Computed values

r2SCAN predicts that an In atom (bonded to 7 O at 2.11 to 2.46 Å) in amorphous In-Ga oxide (In:Ga = 2:1) (defect-free, quenched sample 5) (remark: such values missed their lab check, which had only other elements; a learned potential made the glass) has a QCC C_Q for In-115 of 122 MHz and a quadrupolar asymmetry parameter ηQ of 0.84.